Compound; System; Theory; Remark; Lowest principal static dielectric constant; Second-largest eigenvalue of the total (electronic + ionic) dielectric tensor; Maximum principal static relative permittivity
rutile TiO2 with 1 Lu_Ti and 1 H_i per 16-f.u. cell; lowest arrangement found, stress-free, space group P1, the ideal rutile cell's axes a ≤ b, single domain at 0 K and fixed strain; DFT (LDA); "the same calculation in r2SCAN+rVV10 missed its lab check; the rutile cell can't hold a distortion that may lower it; the cell is polar, so this may be a frozen ferroelectric's response; undoped rutile TiO2 comes out much too soft"; 127; 157; 268
rock-salt MgO:Zr with 2 Zr substituting for Mg and 2 Mg vacancies, 16 formula units; lowest arrangement found, stress-free, space group C2/m, pseudocubic axes a ≤ b ≤ c, single domain at 0 K and fixed strain; DFT (LDA); "the same calculation in r2SCAN+rVV10 missed its lab check; r2SCAN+rVV10 misses the rise in permittivity seen in real (Be,Mg)O films"; 10.0; 13.3; 14.7
a (111) superlattice of rock-salt MgO and ZnO; 1 and 1 cation planes in turn, stress-free, space group R-3m, pseudocubic axes a ≤ b ≤ c, single domain at 0 K and fixed strain; DFT-PBEsol; "not checked against measurements; r2SCAN+rVV10 misses the rise in permittivity seen in real (Be,Mg)O films"; 14.7; 17.4; 17.4
superlattice of alternating (001) layers of perovskite BaTiO3 and BaSnO3; 3 and 1 cation planes in turn, stress-free, space group Amm2, pseudocubic axes a ≤ b, single domain at 0 K and fixed strain; r2SCAN+rVV10 with PBEsol's Born charges and ε∞; "this method missed its lab check; the cell is polar, so this may be a frozen ferroelectric's response"; 21.3; 31.8; 48.8
(Zn, Sb) co-doped rutile TiO2 with 2 Zn and 4 Sb on Ti sites in 12 formula units; lowest arrangement found, stress-free, space group Cmmm, the ideal rutile cell's axes a ≤ b, single domain at 0 K and fixed strain; DFT-PBEsol; "the same calculation in r2SCAN+rVV10 missed its lab check; undoped rutile TiO2 comes out much too soft"; 20.9; 28.6; 44.0
perovskite SrHfO3 with 1 Zn and 2 Ta both substituting for Hf per 8 formula units; lowest arrangement found, stress-free, space group P-1, pseudocubic axes a ≤ b ≤ c, single domain at 0 K and fixed strain; r2SCAN+rVV10 with PBEsol's Born charges and ε∞; this method missed its lab check; 28.5; 30.9; 37.4
rutile TiO2 with 1 In for Ti and 1 Ta for Ti in 16 formula units; lowest arrangement found, stress-free, space group Cm, the ideal rutile cell's axes a ≤ b, single domain at 0 K and fixed strain; DFT (LDA); "the same calculation in r2SCAN+rVV10 missed its lab check; the rutile cell can't hold a distortion that may lower it; functionals disagree on how polar it is; the cell is polar, so this may be a frozen ferroelectric's response; undoped rutile TiO2 comes out much too soft"; 226; 229; 1020
perovskite BaTiO3 with 2 Na for Ba and 1 O vacancy in 8 formula units; lowest arrangement found, stress-free, space group Pm, pseudocubic axes a ≤ b ≤ c, single domain at 0 K and fixed strain; DFT-PBEsol; "the same calculation in r2SCAN+rVV10 missed its lab check; a very soft mode makes the permittivity uncertain along one axis; the cell is polar, so this may be a frozen ferroelectric's response"; 26.2; 59.0; 398
perovskite BaTiO3 with 1 La for Ba and 1 N for O in 8 formula units; lowest arrangement found, stress-free, space group Cm, pseudocubic axes a ≤ b ≤ c, single domain at 0 K and fixed strain; DFT (LDA); "the same calculation in r2SCAN+rVV10 missed its lab check; the cell is polar, so this may be a frozen ferroelectric's response"; 73.6; 138; 196
perovskite-type LaLuO3; (111) film at -2% biaxial strain, space group P21/c, pseudocubic axes a ≤ b ≤ c, single domain at 0 K and fixed strain; DFT-PBEsol; not checked against measurements; 25.3; 28.3; 33.7
16-formula-unit anatase TiO2 cell containing 2 Nd_Ti and 1 oxygen vacancy (V_O); lowest arrangement found, stress-free, space group Pm, the ideal anatase cell's axes a ≤ b, single domain at 0 K and fixed strain; DFT (LDA); "the same calculation in r2SCAN+rVV10 missed its lab check; the anatase cell is partly reconstructed; a very soft mode makes the permittivity uncertain along one axis; functionals give different space groups; the cell is polar, so this may be a frozen ferroelectric's response"; 23.0; 36.5; 107
perovskite BaTiO3 with 2 K for Ba and 2 Ta for Ti in 8 formula units; one quasi-random cell, stress-free, space group Cm, pseudocubic axes a ≤ b ≤ c, single domain at 0 K and fixed strain; r2SCAN+rVV10 with PBEsol's Born charges and ε∞; "this method missed its lab check; the cell is polar, so this may be a frozen ferroelectric's response"; 36.1; 63.0; 80.7
perovskite SrZrO3 with 1 Zn for Zr and 2 La for Sr in 8 formula units; lowest arrangement found, stress-free, space group P1, pseudocubic axes a ≤ b ≤ c, single domain at 0 K and fixed strain; r2SCAN+rVV10 with PBEsol's Born charges and ε∞; "this method missed its lab check; the cell is polar, so this may be a frozen ferroelectric's response"; 30.8; 31.1; 34.9
superlattice of alternating (001) layers of perovskite BaTiO3 and BaZrO3; 2 and 2 cation planes in turn, stress-free, space group Pnc2, pseudocubic axes a ≤ b, single domain at 0 K and fixed strain; DFT-PBEsol; "the same calculation in r2SCAN+rVV10 missed its lab check; the cell is polar, so this may be a frozen ferroelectric's response"; 31.0; 37.3; 60.8
Sr4Ti3O10:K,Ta (RP structure, 2 K_Sr and 2 Ta_Ti per 2 f.u.); lowest arrangement found, stress-free, space group C2, the ideal Ruddlesden-Popper cell's axes a ≤ b, single domain at 0 K and fixed strain; DFT (LDA); "the same calculation in r2SCAN+rVV10 missed its lab check; the Ruddlesden-Popper cell can't hold tilts that may lower it; the cell is polar, so this may be a frozen ferroelectric's response"; 19.4; 108; 111